DFT results

Tl₂Pb₂Te₃ in R-3m was studied in hybrid DFT (HSE06), where its calculated minimum direct band gap equals 0.97 eV. Sn₅SiO₄(PO₄)₂ in Cc was studied in r²SCAN+rVV10, where its calculated minimum direct band gap equals 3.82 eV. Within hybrid DFT (HSE06), Na2AgAs in Cmcm is found to have a calculated minimum direct band gap of 1.22 eV, a mass density of 4.09 g/cm³ and a ΔE vs. competing phases of -57 meV/atom. MgZn(SeCN)4 in P-1 was studied in hybrid DFT (HSE06), where its calculated minimum direct band gap equals 4.32 eV. ordered Ba₀.₅Sr₀.₅S in R-3m was studied in hybrid DFT (HSE06), where its calculated minimum direct band gap equals 3.53 eV, its mass density equals 3.99 g/cm³ and its ΔE vs. competing phases equals 13 meV/atom. Within hybrid DFT (HSE06), cubic copper nitride is found to have a calculated minimum direct band gap of 1.61 eV. In experiments on Cu3N (Pm-3m), the smallest direct gap is 2.15 eV (film, direct, activated reactive evaporation). Within hybrid DFT (HSE06), La2O2(C4O4) in C2/m is found to have a calculated minimum direct band gap of 4.28 eV. Within DFT (r2SCAN), PbSe2 in I4/mcm is found to have a calculated minimum direct band gap of 0.49 eV. Within hybrid DFT (HSE06), LuSI in Pmmn is found to have a calculated minimum direct band gap of 3.33 eV. Li₂BaAs₂ in I4/mmm was studied in DFT (r2SCAN), where its calculated minimum direct band gap equals 0.84 eV. Within hybrid DFT (HSE06), lucabindiite (KAs₄O₆Cl) is found to have a calculated minimum direct band gap of 4.67 eV. TcAlGe in P4/nmm was studied in DFT (r2SCAN), where its calculated minimum direct band gap equals 0.96 eV. Mg5Zn3Ta4O18 in P3 was studied in hybrid DFT (HSE06), where its calculated minimum direct band gap equals 5.51 eV. Au₃ScCl₆ in P312 was studied in hybrid DFT (HSE06), where its calculated minimum direct band gap equals 2.53 eV and its calculated band gap including spin-orbit coupling equals 2.28 eV. NaTl(IO₃)₂ in R3 was studied in hybrid DFT (HSE06), where its calculated minimum direct band gap equals 4.41 eV. Within hybrid DFT (HSE06), PtSnS in Pca2₁ is found to have a calculated minimum direct band gap of 1.22 eV.